According to DFT (PBEsol), the band of the antisymmetric deformation of CH3 bonded to C (2 modes per cell) at the reacting site after the step O-H* + SiMe3(OEt) → O-SiMe2(OEt)* + CH4 on (101) surface of α-cristobalite SiO$_{2}$ with 4.9 Q³ silanols/nm² (in-plane cell area of 1.6 nm²) (remark: not checked against measurements; the product may have lower forms) has an infrared intensity (per cell, field normal to the surface) of 3.4 km/mol.
At the ωB97M-V//ωB97X-D3(BJ) level, the gas-phase formation of InBrCl$_{2}$ and HCl from InCl$_{3}$ and HBr by protonolysis shows a reaction enthalpy at 298 K of -18.3 kJ/mol, a Gibbs energy of reaction at 100 °C and 1 bar of -20.7 kJ/mol, a Gibbs energy of reaction at 200 °C and 1 bar of -21.3 kJ/mol, a Gibbs energy of reaction at 300 °C and 1 bar of -21.8 kJ/mol and a Gibbs energy of reaction at 400 °C and 1 bar of -22.4 kJ/mol.
According to r²SCAN on r²SCAN+rVV10 geometries, one H2 molecule in amorphous LaAlO3 (remark: not checked against measurements; a learned potential made the glass; in some cells a lower site may be missing, or a structure isn't fully relaxed) has a solution energy at the lowest site (from the free gas, negative if bound, median over 5 cells) of 0.11 eV.
At the ωB97X-D3(BJ) level, the gas-phase ligand exchange WH2Cp2 + SiH2I2 → WHCp2I + SiH3I shows an activation entropy at 298 K and 1 bar (from separated reactants, singlet path) of -166.3 J/(mol K) and a zero-point contribution to the activation enthalpy (from separated reactants, singlet path) of 2.6 kJ/mol.
At the BEEF-vdW on rev-vdW-DF2 geometries level, an ordered monolayer of the thiol C6H6S (R-SH → RS* + ½ H2, R = phenyl) on bare (110)-oriented NiAl surface (3.46 molecules/nm², 2 per cell) (remark: this kind of calculation missed its lab check; such changes were mostly too negative) shows a change in work function on coating of -1.06 eV.
According to PW6B95-D3(BJ)//ωB97X-D3(BJ), the gas-phase formation of Ti(NH$_{2}$NH)(CH$_{3}$)Cl$_{2}$ and HCl from Ti(CH$_{3}$)Cl$_{3}$ and N$_{2}$H$_{4}$ by protonolysis (remark: the same calculation in ωB97M-V missed its lab check on activation energies; the saddle lies below the separated products) has an activation enthalpy at 298 K (from separated reactants, singlet path) of 6.7 kJ/mol.
According to CCSD(T)//ωB97X-D3(BJ), gaseous SnMe3(GeH3) (name: (germyl)trimethyltin) (remark: not checked against measurements; the ion is at best metastable) has an adiabatic electron affinity of -0.14 eV and an anion vertical detachment energy of 1.12 eV.
At the r²SCAN ΔSCF on r²SCAN+rVV10 geometries level, a C atom (bonded to 2 H, N and C; one of 4 alike) of intact adsorbed Hf(NEtMe)4 on amorphous Al2O3 with 7.2 OH per nm² (coverage 0.45 per nm²) (remark: not checked against measurements; one small patch, and a learned potential made the glass; the surface is metastable, as it has a lower form; at best metastable, as a reacted form is lower) shows a core-level C 1s binding-energy shift (relative to C bonded to 2 H, N and C in gaseous Hf(NEtMe)4) of -0.23 eV, an initial-state part of the C 1s shift (relative to C bonded to 2 H, N and C in gaseous Hf(NEtMe)4) of 0.61 eV and a final-state (screening) part of the C 1s shift (relative to C bonded to 2 H, N and C in gaseous Hf(NEtMe)4) of -0.84 eV.
According to rev-vdW-DF2, CH3NCHCCH2 adsorbed on Al/Cu-terminated θ-CuAl2(101) (remark: this method missed its lab check) has a formation energy (against CH4(g), NH3(g) and H2(g)) of 3.88 eV.
According to PBEsol ΔSCF on r²SCAN+rVV10 geometries, a C atom (bonded to 3 H and C) of intact adsorbed butanal on OH-terminated anatase TiO$_{2}$(001) (4.7 terminal OH nm⁻²) (areal coverage of 0.78 per square nanometer) (remark: the real surface's full reconstruction is left out; at best metastable, as a reacted form is lower; a bond of the surface opens) has a core-level C 1s binding energy (from the vacuum level of the adsorbate-free surface, calibrated to one measured line) of 290.46 eV.
At the r²SCAN with a full core hole level, an O atom (of a hydroxyl; neighbours Zn at 2.14 Å (which has 5 O), In at 2.17 Å (6 O), In at 2.22 Å (6 O); H at 0.980 Å; 0.98 Å from the defect) at interstitial H (charge +1; as a hydroxyl; nearest metals In at 2.6 Å, In at 2.6 Å, Zn at 2.7 Å, Zn at 2.8 Å and Zn at 3.0 Å) in amorphous ternary oxide containing indium and zinc in a mole ratio of 2 to 1 (remark: such values missed their lab check; a learned potential made the glass; includes a lasting rearrangement of the glass) shows a shift of the onset of the O K-edge absorption (relative to the same atom without the defect) of 1.96 eV and a shift of the centroid of the O K-edge absorption (relative to the same atom without the defect) of 0.89 eV.
According to r²SCAN+rVV10//rev-vdW-DF2, atomic H adsorbed on Mo(321) precovered with 1.2 ethylbenzene per nm² (1.67 nm² cell, PhEt: ethylbenzene) (remark: the same calculation in rev-vdW-DF2 missed its lab check on clean surfaces) has a formation energy (against H2(g)) of -0.92 eV.
According to DFT (PBEsol), randomly placed Mo atoms on Cu sites in copper (Cu) (Fm-3m, cubic) (c = 5.8/100 per lattice site, FM starting guess) (remark: relaxed without spin) has a mean size of an atom's magnetic moment of 0.00 μB and a largest size of an atom's magnetic moment of 0.00 μB.
According to PBEsol on HSE06 geometries, an oxygen substitutional on carbon neighboring a sulfur substitutional on carbon (OC–SC) in 4H-silicon carbide (P6$_{3}$mc, hexagonal) (4H polytype, charge +1, spin 1/2, on the hexagonal site of C and the hexagonal site of C, about C1 symmetry, nucleus: S with 4 Si at 2.15 to 2.48 Å, part of the defect, 3.61 Å from the atom with the most spin) (remark: probably depends on the cell's size; sensitive to the k-mesh; the isotropic part lacks core polarization) has an isotropic ³³S hyperfine coupling a of 3.29 MHz and an axial ³³S hyperfine coupling b (A∥ = a + 2b) of 1.30 MHz.
At the r2SCAN meta-GGA level, a sulfur substitutional on oxygen neighboring a tantalum substitutional on hafnium (SO–TaHf) in monoclinic hafnium oxide (minimum-energy configuration at every charge state) (remark: not checked against measurements) shows a relaxation volume (charge -1, Fermi level at the valence band top) of 5.2 Å³ and a relaxation volume (charge -1, Fermi level at the conduction band bottom) of 4.4 Å³.
At the optB86b-vdW on r²SCAN geometries level, tin diffusing by the vacancy mechanism in Nb$_{4}$N$_{3}$ (I4/mmm, tetragonal) (substituting for Nb, as a complex with a vacant Nb site) (remark: not checked against measurements; activation energies built on it missed their lab check) shows a migration barrier (within the (001) plane) of 3.58 eV, a upper bound on the migration barrier (in all three dimensions) of 4.38 eV and a top of the highest hop in which the guest moves (above the lowest guest-vacancy pair) of 1.46 eV.
At the rev-vdW-DF2 level, the transition state for diffusion of S into the Al-terminated γ-TiAl(110) surface (indices of the four-atom cell, 1.5 S atoms/nm², between its most stable site on the surface and that up to 2.15 Å deep) (remark: the saddle leads to a state with a displaced host atom) shows a vibrational frequency of S in the fixed host (lower of two modes across the path) of 242 cm⁻¹ and a vibrational frequency of S in the fixed host (higher of two modes across the path) of 366 cm⁻¹.
According to RPBE//rev-vdW-DF2, the reaction MoF2* + H* → MoF* + HF* on Si-terminated Mo5Si3(110) (remark: the saddle is only one stage's, and another may be higher; DFT didn't follow the whole path) has an activation barrier from the separately adsorbed reactants of 1.12 eV.
At the r2SCAN meta-GGA level, a Ga atom (bonded to 4 O; 3.04 Å from the defect) at interstitial H (charge -1; as H on metal; nearest metals Ga at 1.5 Å, Ga at 2.8 Å, Ga at 3.0 Å, Ga at 3.3 Å and In at 3.4 Å) in amorphous ternary oxide containing indium and gallium in a mole ratio of 1 to 2 (remark: such values missed their lab check; a learned potential made the glass; usually not the lowest form at this charge; the sign means little, as η is near 1) shows a quadrupole coupling C_Q of ⁷¹Ga of 20.2 MHz and a field-gradient asymmetry η of 0.95.
At the G0W0@ωB97X-D3(BJ)//ωB97X-D3(BJ) level, gaseous HfCp2Me2 (name: bis(cyclopentadienyl)dimethylhafnium) (remark: not checked against measurements) shows a binding energy of occupied level 13 (counted from the highest, with levels of like energy grouped) of 20.7 eV, a binding energy of occupied level 14 (counted from the highest, with levels of like energy grouped) of 22.6 eV, a binding energy of occupied level 15 (counted from the highest, with levels of like energy grouped) of 27.1 eV and a binding energy of occupied level 16 (counted from the highest, with levels of like energy grouped) of 39.2 eV.
According to r²SCAN+rVV10, the etch step (*Ge)GeCl3 → *GeCl + GeCl2(g) (GeCl2 leaving; once the site has reacted with 2 HCl) on Ge(100)-(2×1), with one H on each dimer atom (1.28 nm² cell) (remark: may include the relief of strain in an etched pit) has a change in the cell's outward dipole (after the step, with any gaseous product gone, from the surface before the step) of 0.25 e Å.
According to r²SCAN ΔSCF on r²SCAN+rVV10 geometries, a C atom (bonded to 3 H and N; one of 8 alike) of intact adsorbed Ti(NMe2)4 on Ru(0001) with one hcp-bound O atom per four top-layer Ru atoms (2×2 periodicity) (areal coverage of 0.99 per square nanometer) (remark: not checked against measurements) has a core-level C 1s binding-energy shift (relative to C bonded to 3 H and N in gaseous Ti(NMe2)4, a mean over 8 such atoms, after adding the adsorbate-free surface's work function) of -0.39 eV, an initial-state part of the C 1s shift (relative to C bonded to 3 H and N in gaseous Ti(NMe2)4, a mean over 8 such atoms, after adding the adsorbate-free surface's work function) of 1.89 eV and a final-state (screening) part of the C 1s shift (relative to C bonded to 3 H and N in gaseous Ti(NMe2)4, a mean over 8 such atoms, after adding the adsorbate-free surface's work function) of -2.28 eV.
At the RPBE + harmonic transition-state theory on rescaled rev-vdW-DF2 geometries and vibrations level, outward B diffusion at the Mo/Si-terminated (110) facet of tetragonal MoSi$_{2}$ (1.9 B atoms/nm², from the most stable subsurface site within 2.15 Å of the surface to the most stable surface site) (remark: not checked against measurements; metastable, as a structure with a displaced host atom lies lower; the highest saddle may be that of a move along the surface; the saddle leads to a state with a displaced host atom) shows a log10 of the rate constant in s⁻¹ (200 °C) of 11.6, a log10 of the rate constant in s⁻¹ (300 °C) of 11.9 and a log10 of the rate constant in s⁻¹ (400 °C) of 12.1.
At the HSE06 hybrid DFT level, the Ga_As substitutional defect near the Al$_{2}$O$_{3}$/In$_{0.5}$Ga$_{0.5}$As(001) interface (cation-terminated In$_{0.5}$Ga$_{0.5}$As face) (at a depth of 0.7 Å in In$_{0.5}$Ga$_{0.5}$As from interface 2 with Al$_{2}$O$_{3}$, bottom In$_{0.5}$Ga$_{0.5}$As(001) face with cation termination, site with bonds to 2 Ga and 2 In) (remark: one site in one model; one charge is only metastable; includes a wider rearrangement of the stack; not converged with the cell's size; its depth differs with its charge; this method missed its lab check; includes rebonding) shows a vertical level above valence band of In0.5Ga0.5As (charge -1 to 0) of 0.13 eV, a relaxation energy after the vertical transition (charge -1 to 0) of 0.94 eV and a mass-weighted displacement ΔQ between the charge states (0/-1) of 34.3 amu^½ Å.
At the r²SCAN ΔSCF on r²SCAN+rVV10 geometries level, a C atom (in C3H9Si; bonded to 3 H and Si; one of 3 alike) of the adsorbed product of the step SiMe3(NMe2) → SiMe3* + NMe2* on bare Rh(111) (coverage 1.01 per nm²) (remark: not checked against measurements; the product may have lower forms) shows a core-level C 1s binding-energy shift (relative to C bonded to 3 H and Si in gaseous SiMe3(NMe2), after adding the adsorbate-free surface's work function) of -1.25 eV, an initial-state part of the C 1s shift (relative to C bonded to 3 H and Si in gaseous SiMe3(NMe2), after adding the adsorbate-free surface's work function) of 0.96 eV and a final-state (screening) part of the C 1s shift (relative to C bonded to 3 H and Si in gaseous SiMe3(NMe2), after adding the adsorbate-free surface's work function) of -2.21 eV.
At the PBEsol at r²SCAN's lattice level, a nitrogen-on-oxygen antisite (NO) in sinoite (disilicon dinitride oxide) (Cs geometry, charge q = 0) shows a mean distance from N to 2 Si neighbours (for the defect's N) of 1.682 Å.
At the r2SCAN meta-GGA level, Mo segregant at the Ti-terminated Cu(111)/TiN(111) coincidence interface (lowest-energy site, one solute atom per 0.66 nm², 4:3 surface unit cell match, twist angle 30°, TiN strain -2.4% and -2.4%) (remark: an idealized interface, with no sites tried inside the TiN) shows a shortest Mo-Ti distance from the solute of 2.42 Å, a shortest Mo-Cu distance from the solute of 2.51 Å, a Bader charge of the Mo solute of 0.03 e, a Hirshfeld magnetic moment of the Mo solute of 0.00 μB and a Voronoi volume of the Mo solute of 13.1 Å³.
According to r2SCAN meta-GGA, a Zn atom (bonded to 3 O; 3.89 Å from the defect) at interstitial H (charge +1; as a hydroxyl; nearest metals Zn at 2.3 Å, Zn at 2.4 Å, Ga at 2.6 Å, Zn at 2.7 Å and Zn at 3.1 Å) in amorphous ternary oxide containing gallium and zinc in a mole ratio of 1 to 2 (remark: such values missed their lab check; a learned potential made the glass; includes a lasting rearrangement of the glass) has a quadrupole coupling C_Q of ⁶⁷Zn of 52.7 MHz and a field-gradient asymmetry η of 0.51.
According to G0W0@ωB97X-D3(BJ)//ωB97X-D3(BJ), gaseous LaH2(OH) (name: dihydrido(hydroxo)lanthanum) (remark: not checked against measurements) has a binding energy of occupied level 1 (counted from the highest, with levels of like energy grouped) of 8.6 eV, a binding energy of occupied level 2 (counted from the highest, with levels of like energy grouped) of 9.0 eV, a binding energy of occupied level 3 (counted from the highest, with levels of like energy grouped) of 11.4 eV, a binding energy of occupied level 4 (counted from the highest, with levels of like energy grouped) of 15.3 eV, a binding energy of occupied level 5 (counted from the highest, with levels of like energy grouped) of 25.4 eV and a binding energy of occupied level 6 (counted from the highest, with levels of like energy grouped) of 25.9 eV.
According to r²SCAN+rVV10, the reaction O(g) → O(surface) on O adsorbed on clean Pd(111), coverage 15.3 nm⁻² (surface area of 0.79 nm² per cell) (remark: this method missed its lab check; a rebuilt layer, which a real surface needn't reach; its electronic state is in doubt; r2SCAN+rVV10's magnetism here may be an artefact) has a mean reaction energy (from zero up to this coverage) of -3.76 eV.
According to rev-vdW-DF2, the band of the bend of GeH bonded to three Si (2 modes per cell) at the reacting site before the step O-H* + SiMe3(NMe2) → O-SiMe3* + HNMe2 on Si$_{0.5}$Ge$_{0.5}$(100) decorated with OH on each dimer's Si atom and H on its Ge atom, zigzag along the row (in-plane cell area of 1.2 nm²) (remark: one random arrangement of the alloy) has a harmonic wavenumber (intensity-weighted mean) of 534 cm-1.
At the r2SCAN meta-GGA level, P on Se's site next to Ta on W's site in 2H-WSe2 (P63/mmc) (2H polytype, at the measured lattice, charge 0, Cs symmetry, local vibrational mode: the 3rd highest of 3, mainly a stretch of Ta-P) shows a harmonic wavenumber of 352 cm-1.